Simulation summary

Crystal; Case; Theory; Remark; Quadrupole coupling C_Q of ⁶⁷Zn [MHz]
amorphous InGaZnO4 of low density (5.53 g/cm³); "Zn atom (bonded to 4 O; 2.48 Å from the defect) at interstitial H (charge -1; as a hydroxyl; nearest metals Zn at 2.5 Å, Zn at 2.5 Å, Zn at 2.7 Å, Zn at 3.2 Å and Zn at 3.6 Å)"; LAK on r2SCAN geometries; "such values missed their lab check; a learned potential made the glass; it may ionize in a larger cell; metals trap two of the electrons, and in HSE06 such forms are almost never as stable as charge +1; includes a lasting rearrangement of the glass"; 10.4